DFT results

1. K2Li2SnSe4 (C2/m): rev-vdW-DF2 volume 25.3 Å³ per atom
2. Lu2ScBiO6 (R3): DFT-HSE06 electron effective mass 1.65 electron masses
3. TlRbHgTe (F-43m): WC bulk modulus 22 GPa
4. CaRhNiSi2 (I-4m2): SevenNet-l3i5 (machine-learned potential) formation energy -0.81 eV per atom
5. RbF2 (I4/mmm), +1% strain applied along the [100] axis: DFT-r2SCAN density of states within about 0.2 eV of the Fermi level 1.402 states/eV per atom, mean Fermi velocity 1.193 10⁵ m/s, energy relative to the unstrained cell 0.124 meV/atom, uniaxial stress, positive in tension 0.271 GPa
6. V3W (Cmcm): DFT-PBEsol phonon-limited resistivity at 300 K 16.7 μΩ cm
7. Cd2SiGeN4 (I-4): DFT-PBEsol bulk modulus 174 GPa
8. Mo3WS12 (P4): rVV10 (remark: doubtful: the cell and its end members may not have kept one structure) energy of mixing from WS3 and MoS3 in the P4/ncc structure 0.047 meV/atom
9. CsZnAs (P-6m2): LAK calculated smallest direct gap 0.815 eV
10. Ba3Pb2SnS6 (C2): ωB97X calculated band gap 6.63 eV
11. In6P5As (P-4m2): SCAN calculated smallest direct gap 0.718 eV
12. GeSi6C (P3m1): GFN1-xTB (tight binding) volume 19.6 Å³ per atom